When the reaction Ir(EtCp)(chd)* → Ir(EtCp)* + chd* on Ir(111) precovered with 5.6 CO per nm² (1.61 nm² cell, chd: 1,3-cyclohexadiene) is calculated with RPBE//rev-vdW-DF2 (remark: the barrier may be too high, as the path starts above the reactants' lowest state; the clean surface's value is doubtful; DFT didn't follow the whole path), the change in transition-state energy from the clean surface, with both energies relative to the gas is 1.49 eV.
When H2* + F* → HF* + H* on Rh(111) predosed to 11.9 F per nm² (simulation cell of 1.01 nm² in the surface plane) is calculated with optB88-vdW//rev-vdW-DF2 (remark: the same calculation in rev-vdW-DF2 missed its lab check on clean surfaces' barriers; it binds differently on the clean surface), the change in transition-state energy from the clean surface, with both energies relative to the gas is 1.59 eV.
We ran optB88-vdW//rev-vdW-DF2 on the reaction Ru(C2H5)Cp(CO)2* → RuCp(CO)2* + C2H5* on Ru(10-15) precovered with 4.1 C2H5 per nm² (1.69 nm² cell) (remark: the same calculation in rev-vdW-DF2 missed its lab check on clean surfaces' barriers; it binds differently on the clean surface) and found that its change in transition-state energy from the clean surface, with both energies relative to the gas is 1.01 eV.
We ran optB88-vdW//rev-vdW-DF2 on HCOOH* → HCO* + OH* on Mo(110) precovered with 10.7 O atoms/nm² (simulation cell of 1.12 nm² in the surface plane) (remark: the same calculation in rev-vdW-DF2 missed its lab check on clean surfaces' barriers; the layer has a lower arrangement that the search missed; the barrier may be far too high, as the path may not begin at the reactant's lowest pose; counts from the reactant's rearranged layer; the top may be too high, as its layer is in a higher form than the reactant's) and found that its change in transition-state energy from the clean surface, with both energies relative to the gas is 0.86 eV.